DFT results

At the DD-PBE0 on HSE06 geometries level, Nb on Hf's site next to Sc on Hf's site in monoclinic HfO2 in P21/c (charge +1, spin 1/2, about C1 symmetry, nucleus: Hf with 7 O at 2.05 to 2.23 Å, 2.23 Å from the atom with the most spin) (remark: the isotropic part lacks core polarization) shows a ¹⁷⁷Hf Fermi contact hyperfine interaction of -15.5 MHz and a ¹⁷⁷Hf anisotropic hyperfine parameter b (A∥ = a + 2b) of -0.59 MHz.